First-principles data

We ran r²SCAN on Pb substituting for Ga in LaPd4Ga (Cmmm) (1 in 6) and found that its ΔE$_{sub}$ is 1.3 eV. We ran GGA-PBEsol on Pd substituting for Ni in NiAl3 (Pnma) (1 in 8) and found that its ΔE$_{sub}$ is -0.2 eV. We ran SevenNet-0 (machine-learned potential) on In on the Sn site (site 1 of 2) in CrPd$_{12}$Sn$_{3}$ intermetallic (P4/mmm, tetragonal) (1 in 6) and found that its ΔE$_{sub}$ is 0.1 eV. When Hf on the Ca site in SrCa$_{2}$Pt$_{9}$ intermetallic (C2/m, monoclinic) (1 in 6) is calculated with PET-MAD-S 1.6 (machine-learned potential), the ΔE$_{sub}$ is 0.5 eV. We ran GGA-PBEsol on Zr on the Sc site in Mg$_{2}$Sc$_{3}$Pd$_{3}$ intermetallic (P6$_{3}$/mcm, hexagonal) (1 in 12) and found that its ΔE$_{sub}$ is 0.3 eV. When Al on the Zn site in zinc manganese telluride (ZnMn$_{2}$Te$_{4}$) (I4$_{1}$/amd, tetragonal) (1 in 4) is calculated with PET-OMat-S (machine-learned potential), the ΔE$_{sub}$ is 0.1 eV. We ran rVV10 on P on the Se site (next to 1 Hf and 2 Ta) in titanium hafnium tantalum selenide (TiHf$_{2}$TaSe$_{8}$) (C2/m, monoclinic) (1 in 24) and found that its ΔE$_{sub}$ is 0.8 eV. When In on the Cd site (site 2 of 3) in Cd$_{3}$ZnSe$_{2}$Te$_{2}$ (Pm, monoclinic) (1 in 12) is calculated with BEEF-vdW, the ΔE$_{sub}$ is 0.7 eV. When Li on the Ta site in tantalum vanadium oxide (Ta$_{2}$VO$_{6}$) (P4$_{2}$/mnm, tetragonal) (1 in 8) is calculated with r²SCAN (remark: not the ground state), the ΔE$_{sub}$ is 1.4 eV. We ran r²SCAN on As on the Ge site in nickel aluminum germanide (Ni$_{5}$Al$_{2}$Ge) (C2/m, monoclinic) (1 in 4) and found that its ΔE$_{sub}$ is 0.4 eV. When Bi substituting for Ag in chalcopyrite AgInSe2 (I-42d) (1 in 8) is calculated with PBEsol+D3 (remark: doubtful: it includes the strain energy of another functional's geometry), the ΔE$_{sub}$ is 1.9 eV. When Te on the S site in Cu$_{2}$ZnAsS$_{4}$ (I$\bar{4}$2m, tetragonal) (1 in 16) is calculated with r²SCAN, the ΔE$_{sub}$ is 0.7 eV. We ran r2SCAN+rVV10 on Cr on the W site (3-fold site) in niobium tungsten aluminum carbide (Nb$_{2}$WAlC$_{2}$) (P3m1, trigonal) (1 in 8) (remark: doubtful: the cells may differ in a second way, such as a distortion that only some of them made, so their differences needn't come from the stated change) and found that its ΔE$_{sub}$ is 0.1 eV. When Si on the Ge site in Be$_{2}$SnGeP$_{4}$ (I$\bar{4}$, tetragonal) (1 in 4) is calculated with HSE, the ΔE$_{sub}$ is -0.4 eV. When Ir on the Ru site in calcium ruthenium nickel germanide (Ca$_{2}$RuNiGe$_{2}$) (P$\bar{4}$m2, tetragonal) (1 in 4) is calculated with AM05 (remark: doubtful: it includes the strain energy of another functional's geometry), the ΔE$_{sub}$ is -0.3 eV. We ran r²SCAN on Al on the Ga site in Heusler FeCo$_{2}$Ga (1 in 8) and found that its ΔE$_{sub}$ is -0.6 eV. We ran HSE on C on the N site in copper palladium nitride (PdCu$_{3}$N) (Pm$\bar{3}$m, cubic) (1 in 8) and found that its ΔE$_{sub}$ is 0.7 eV. We ran r2SCAN+rVV10 on W on the Cd site in stannite-type Cu$_{2}$CdSnTe$_{4}$ (1 in 4) and found that its ΔE$_{sub}$ is 3.5 eV. When Zn on the Cu site in palladium copper arsenide (Pd$_{6}$CuAs) (C2/m, monoclinic) (1 in 4) is calculated with r²SCAN, the ΔE$_{sub}$ is -0.7 eV. When Se on the O site (site 8 of 8) in silica (SiO$_{2}$) (P1, triclinic) (1 in 40) is calculated with LDA (remark: doubtful: it includes the strain energy of another functional's geometry), the ΔE$_{sub}$ is 4.7 eV. When Mn substituting for Rh in Mg2RhAu (Fm-3m) (1 in 8) is calculated with r²SCAN, the ΔE$_{sub}$ is 1.1 eV. When Cu on the Pd site (site 4 of 4) in YTi$_{2}$Pd$_{9}$ intermetallic (P4/mmm, tetragonal) (1 in 18) is calculated with PET-OMAD-S (machine-learned potential), the ΔE$_{sub}$ is 0.7 eV. When Ru on the In site (site 1 of 2) in indium antimonide-IV (Cmcm, orthorhombic) (1 in 12) is calculated with PET-OMAD-S (machine-learned potential) (remark: doubtful), the ΔE$_{sub}$ is 1.0 eV. We ran r²SCAN on vanadium on the Sn site in L12 Ni$_{3}$Sn (Pm$\bar{3}$m, cubic) (1 in 8) and found that its ΔE$_{sub}$ is -0.3 eV.